Computed values

Ba$_3$LaAg$_4$ in P4/mmm, (110) face, 8.3 Å thick film by optB88-vdW => work function 1.73 eV
Ti$_2$PtGe$_2$ in P4/mbm by r2SCAN+SOC => volume 15.7 Å³/atom
GdY3Sc4O12 in Pm by SCAN+rVV10 (remark: doubtful: it includes the strain energy of another functional's geometry) => energy of mixing from GdScO3 and YScO3 in the Pnma structure 0.385 meV/atom
RuIrO$_4$ in I4$_1$md by PBEsol+DMFT => largest lasting moment of a d shell in the paramagnet 0.361 μB, largest instantaneous moment of a d shell 1.499 μB, mass enhancement of the quasiparticles 1.263
MgCd$_2$Zn$_4$Te$_7$ in R3m, neutral interstitial O atom ($\mathrm{O_{i}}$), 42-site supercell, all Δμ = 0 relative to the elemental phases by GGA-PBEsol => formation energy -0.53 eV
Zn3GaAlN4 in Cc, neutral N vacancy (site 1 of 4), 36-atom cell by Hartree-Fock => net spin moment of the cell 1 μB, largest spin moment on one atom 0.056 μB
Pd8Ag, (100) film, about 8 Å thick ({110} on the underlying cubic axes), with Co for the outermost Pd by r²SCAN => density of states within about 0.2 eV of the Fermi level 0.616 states/eV per atom, spin polarisation near the Fermi level -59.63 %, largest spin moment on one atom 2.267 μB
ScSbTe in I4/mmm, Cl substituting for Te, 1 in 10 by r2SCAN+D3(BJ) => theoretical gap between filled and empty levels 0.000 eV